First-principles data

According to MACE-MPA-0 (machine-learned potential), Ti3Hf2C2N3 (space group No. 44) has a volume per atom of 10.7 Å³/atom.